Computed values

## CH3OH* → CH2OH* + H* on Rh(111) precovered with 3.0 PF3/nm², slab cell with a surface area of 1.01 nm²
optB88-vdW//rev-vdW-DF2 results
remark: the same calculation in rev-vdW-DF2 missed its lab check on clean surfaces' barriers
activation barrier relative to the adsorbed reactant: 0.78 eV
reverse activation energy relative to the separately adsorbed products: 0.79 eV
coverage-induced shift of the transition-state energy from its clean-surface value, both relative to the gas phase: -0.17 eV

## interstitial Sn atom in a-SiO2 with an OH:Si ratio of 1:6, in the 0 charge state, mean over the most stable site of each cell
DFT (r2SCAN) results
remark: not checked against measurements; the glass is a bond-switching model
solution energy referenced to bulk Sn: 0.91 eV
incorporation energy relative to an isolated Sn atom: -2.22 eV

## reaction MoCp2Cl2* → Mo(cyclo[CCHCHCHCH])CpCl2* + H* on Mo(110) precovered with 11.4 Si per nm², slab cell with a surface area of 1.75 nm²
harmonic transition-state theory on r2SCAN+rVV10//rev-vdW-DF2 results
remark: the same calculation in rev-vdW-DF2 missed its lab check on clean surfaces' barriers; the surface itself rearranges; may be too fast, as any rise to the separated fragments isn't counted
log10(k_f/s⁻¹) at 200 °C: 1.5
log10(k_f/s⁻¹) at 300 °C: 3.5
log10(k_f/s⁻¹) at 400 °C: 4.9
log10 of the reactive sticking probability at 300 °C: -2.0

## monoclinic HfO2, Sn_{Hf}–Y_{Hf} center, charge 0, spin 1/2, about C1 symmetry, nucleus: Hf with 7 O at 2.03 to 2.20 Å, 2.2 Å from the atom with the most spin
DD-PBE0 on HSE06 geometries results
Voronoi atomic spin population ρ: -0.006 electrons

## reaction Ti(N(CH3)2)2Cl2* → Ti(N(CH3)2)Cl2* + N(CH3)2* on Al-terminated γ-TiAl(110) precovered with 3.7 CH3CH(CH2)CH3 per nm², slab cell with a surface area of 1.37 nm²
harmonic transition-state theory on optB88-vdW//rev-vdW-DF2 results
remark: the same calculation in rev-vdW-DF2 missed its lab check on clean surfaces' barriers; the surface itself rearranges; the layer rearranges into a higher form than its reference, and a lower one may exist; may include a further rebuilding of the surface; may be too fast, as any rise to the separated fragments isn't counted
log10(k_f/s⁻¹) at 200 °C: -13.7
log10(k_f/s⁻¹) at 300 °C: -9.9
log10(k_f/s⁻¹) at 400 °C: -7.2
log10 of the reactive sticking coefficient at 300 °C, neglecting site blocking by the layer: -21.3

## the transition state of the gas-phase ligand exchange SiF4 + AlI3 → SiF3I + AlFI2, singlet path
ωB97X-D3(BJ) results
length of the forming Al–F bond: 1.84 Å
Mayer bond index for the forming Al-F bond: 0.55

## adsorbed MoO2Br2 on tetragonal MoSi2(112) (Si termination, 6.5 Br/nm² preadsorbed), slab cell with a surface area of 1.24 nm²
r2SCAN+rVV10//rev-vdW-DF2 results
remark: the same calculation in rev-vdW-DF2 missed its lab check on clean surfaces; the surface itself rearranges; it may split as it lands; an adsorbed state may be short-lived; the layer has a lower arrangement that the search missed
change in adsorption energy relative to the clean surface (positive = weaker binding): 0.98 eV

## transition state of the gas-phase ligand exchange TaH3Cp2 + SiH3N(CH3)2 → TaH2(N(CH3)2)Cp2 + SiH4, singlet reaction channel
ωB97X-D3(BJ) results
length of the forming Si–H bond: 1.52 Å
Mayer bond index for the forming Si-H bond: 0.73